First-principles data

According to DFT (LDA), RbMg3CdP3 (space group Pmm2) has an elastic-constant Debye temperature TD of 293.1 K.

According to DFT-PBEsol, ZrCuGe2 (space group P4/nmm) has a calculated electronic band gap of 0.00 eV.